Computed values

compound & space group & case & experiment & method & remark & result \\
\hline
cubic NbZrBaKO₆ & F4̄3m & +1.6% biaxial strain in the (001) plane & - & SCAN & - & harmonic average of the effective mass of holes over crystal directions 1.430 mₑ \\
3R-GaSe & - & +1.2% biaxial strain in the (0001) plane & GaSe (phase not stated): hole mass 0.5 m_e (density-of-states, approximate value, p-type, Hall constant) & r²SCAN & - & harmonic average of the effective mass of holes over crystal directions 0.288 mₑ \\
GeSi2N4 & Pm & +2.4% biaxial strain in the (100) plane & - & GGA-PBE & - & harmonic average of the effective mass of holes over crystal directions 1.162 mₑ; mean in-plane stress σ_∥ (positive = tensile) 9.317 GPa \\
trigonal ZrSiC₂ & P3m1 & - & - & rev-vdW-DF2 & doubtful & harmonic average of the effective mass of holes over crystal directions 1.166 mₑ \\
MgGeO3 & I4/mcm & at 5 GPa & - & GGA-PBE & doubtful & harmonic average of the effective mass of holes over crystal directions 2.065 mₑ \\
monoclinic Cd₆Se₅Te & Cm & -0.8% biaxial strain in the (100) plane & - & DFT-LDA & doubtful: the gap is so narrow that the bands may be inverted & harmonic average of the effective mass of holes over crystal directions 0.118 mₑ \\
cubic TiSrO₃ & Pm3̄m & +1.5% biaxial strain in the (001) plane & - & DFT-LDA & doubtful & harmonic average of the effective mass of holes over crystal directions 1.121 mₑ \\
rhombohedral Zn₂Cd₂MgS₅ & R3m & at 4 GPa & - & rVV10+U & - & harmonic average of the effective mass of holes over crystal directions 0.479 mₑ \\